## F-transfer step from adsorbed PF3 to the Rh(100) surface, PF3* → PF2* + F*
harmonic transition-state theory on optB88-vdW//rev-vdW-DF2 results
remark: the same calculation in rev-vdW-DF2 missed its lab check on barriers
log10(k_1/s⁻¹), forward step, T = 200 °C: 3.2
log10(k_1/s⁻¹), forward step, T = 300 °C: 4.9
log10(k_1/s⁻¹), forward step, T = 400 °C: 6.1
log₁₀(k_−1/s⁻¹), reverse step, per site with θ = 1 for each reacting adsorbate, T = 300 °C: 5.3
log10 of the reactive sticking probability at 300 °C: 0.0

## reaction W(cyclo[CCHCHCHCH])(Cp)* → W(Cp)* + cyclo[CCHCHCHCH]* on W(110)
harmonic transition-state theory on RPBE//rev-vdW-DF2 results
remark: an adsorbate's ring lies on the surface, and has nearly left its metal
log10(k_1/s⁻¹), forward step, T = 200 °C: 3.9
log10(k_1/s⁻¹), forward step, T = 300 °C: 5.5
log10(k_1/s⁻¹), forward step, T = 400 °C: 6.6

## N-transfer step from adsorbed NHN to the Ir(100) surface, NHN* → NH* + N*
harmonic transition-state theory on r2SCAN+rVV10//rev-vdW-DF2 results
remark: the same calculation in rev-vdW-DF2 missed its lab check on barriers
log10(k_1/s⁻¹), forward step, T = 200 °C: 7.7
log10(k_1/s⁻¹), forward step, T = 300 °C: 8.7
log10(k_1/s⁻¹), forward step, T = 400 °C: 9.4
log₁₀(k_−1/s⁻¹), reverse step, per site with θ = 1 for each reacting adsorbate, T = 300 °C: 3.3

## reaction Ru(tmm)(CO)3* → Ru(CH2C(CH)CH2)(CO)3* + H* on Al-terminated RuAl(100) precovered with 5.0 C2H5 per nm², 1.61 nm² cell, tmm: trimethylenemethane
harmonic transition-state theory on rev-vdW-DF2 results
remark: this method missed its lab check on clean surfaces' barriers; may be too fast, as any rise to the separated fragments isn't counted
log10(k_1/s⁻¹), forward step, T = 200 °C: -12.6
log10(k_1/s⁻¹), forward step, T = 300 °C: -8.4
log10(k_1/s⁻¹), forward step, T = 400 °C: -5.4
log10 γ (reaction probability per gas-phase collision with the surface, no blocking by the layer, 300 °C): -22.7

## reaction NiCp(NO)* → Ni(NO)* + (Cp)* on Al/Ni-terminated NiAl(110) precovered with 10.7 H per nm², 0.94 nm² cell
harmonic transition-state theory on r2SCAN+rVV10//rev-vdW-DF2 results
remark: the same calculation in rev-vdW-DF2 missed its lab check on clean surfaces' barriers; the layer rearranges into a higher form than its reference, and a lower one may exist; the barrier may be too high, as the path starts above the reactants' lowest state; the saddle has no imaginary mode on a rigid slab; may be too fast, as any rise to the separated fragments isn't counted
log10(k_1/s⁻¹), forward step, T = 200 °C: -26.5
log10(k_1/s⁻¹), forward step, T = 300 °C: -19.6
log10(k_1/s⁻¹), forward step, T = 400 °C: -14.7

## dissociation of SiBr2N(CH3)2* into SiBrN(CH3)2* and Br* on the Si-terminated HfSi(210) surface (lattice parameters b < c < a)
harmonic transition-state theory on RPBE//rev-vdW-DF2 results
remark: a bond is so stretched that an adsorbate may be little more than its pieces; no saddle was found on the path
log10(k_1/s⁻¹), forward step, T = 200 °C: 13.0
log10(k_1/s⁻¹), forward step, T = 300 °C: 13.1
log10(k_1/s⁻¹), forward step, T = 400 °C: 13.1

## reaction Cu(P(CH3)3)(Cp)* → Cu(Cp)* + P(CH3)3* on Al/Cu-terminated θ-CuAl2(101)
harmonic transition-state theory on rev-vdW-DF2 results
remark: this method missed its lab check on barriers; a bond is so stretched that an adsorbate may be little more than its pieces
log10(k_1/s⁻¹), forward step, T = 200 °C: 7.0
log10(k_1/s⁻¹), forward step, T = 300 °C: 8.0
log10(k_1/s⁻¹), forward step, T = 400 °C: 8.7

## reaction AlH2(acac)* → AlH(acac)* + H* on Al/Cu-terminated η2-CuAl(001) (axes b < c < a), acac: acetylacetonate
harmonic transition-state theory on optB88-vdW//rev-vdW-DF2 results
remark: the same calculation in rev-vdW-DF2 missed its lab check on barriers
log10(k_1/s⁻¹), forward step, T = 200 °C: 7.4
log10(k_1/s⁻¹), forward step, T = 300 °C: 8.4
log10(k_1/s⁻¹), forward step, T = 400 °C: 9.2
log₁₀(k_−1/s⁻¹), reverse step, per site with θ = 1 for each reacting adsorbate, T = 300 °C: 8.4
log10 of the reactive sticking probability at 300 °C: 0.0

## surface reaction of acac ligands with adsorbed CH3CH2OH to adsorbed Hacac and CH3CH2O on Pt(111), Hacac: acetylacetone (enol), acac: acetylacetonate
harmonic transition-state theory on r2SCAN+rVV10//rev-vdW-DF2 results
remark: the same calculation in rev-vdW-DF2 missed its lab check on barriers
log10 of the forward rate coefficient in s⁻¹ per surface site at 200 °C, for unit coverages of the reactants: 10.6
log10 of the forward rate coefficient in s⁻¹ per surface site at 300 °C, for unit coverages of the reactants: 10.8
log10 of the forward rate coefficient in s⁻¹ per surface site at 400 °C, for unit coverages of the reactants: 11.0
log₁₀(k_−1/s⁻¹), reverse step, per site with θ = 1 for each reacting adsorbate, T = 300 °C: 12.2

## SiCl4* dissociation to SiCl3* and Cl* on the Ni/Si-terminated NiSi(111) surface at a preadsorbed PF3 coverage of 2.6 nm⁻², 1.16 nm² cell
harmonic transition-state theory on r2SCAN+rVV10//rev-vdW-DF2 results
remark: the same calculation in rev-vdW-DF2 missed its lab check on clean surfaces' barriers; may be too fast, as any rise to the separated fragments isn't counted
log10(k_1/s⁻¹), forward step, T = 200 °C: 3.7
log10(k_1/s⁻¹), forward step, T = 300 °C: 5.1
log10(k_1/s⁻¹), forward step, T = 400 °C: 6.1
log10 γ (reaction probability per gas-phase collision with the surface, no blocking by the layer, 300 °C): -7.2

## fragmentation of adsorbed Si3H8 into adsorbed SiH3SiHSiH3 and one hydrogen adatom on the Si-terminated (111) face of C54 TiSi2 precovered with bromine at an areal density of 8.8 atoms/nm², 1.36 nm² cell
harmonic transition-state theory on optB88-vdW//rev-vdW-DF2 results
remark: the same calculation in rev-vdW-DF2 missed its lab check on clean surfaces' barriers; the surface itself rearranges; the layer rearranges into a lower form than its reference; it may split as it lands; the layer has a lower arrangement that the search missed; counts from the reactant's rearranged layer; the top may be too high, as its layer is in a higher form than the reactant's; the search may have missed a lower arrangement of the layer; may include a further rebuilding of the surface; the layer is metastable
log10(k_1/s⁻¹), forward step, T = 200 °C: -11.0
log10(k_1/s⁻¹), forward step, T = 300 °C: -7.1
log10(k_1/s⁻¹), forward step, T = 400 °C: -4.4

## reaction Ru(dmbd)(CO)3* → Ru(CH3C(CH)C(CH2)CH3)(CO)3* + H* on Ru(10-15) precovered with 1.2 dmbd per nm², 1.69 nm² cell, dmbd: 2,3-dimethylbutadiene
harmonic transition-state theory on RPBE//rev-vdW-DF2 results
remark: an adsorbed state may be short-lived; may be too fast, as any rise to the separated fragments isn't counted
log10(k_1/s⁻¹), forward step, T = 200 °C: 3.2
log10(k_1/s⁻¹), forward step, T = 300 °C: 4.6
log10(k_1/s⁻¹), forward step, T = 400 °C: 5.6